crystal; symmetry; case; method; result
ordered NiGe₀.₅Si₀.₅(010); P2₁/m, No. 11; film thickness 5.1 Å; DFT (PBE); specific surface energy 1.56 J/m2
C₃Hf₂Ti; I4/mmm, No. 139; nitrogen dopant on a carbon site (next to 5 Hf and 1 Ti), 1-in-15 replacement; DFT (PBEsol); N(E) within ~0.4 eV of EF 0.166 states/eV per atom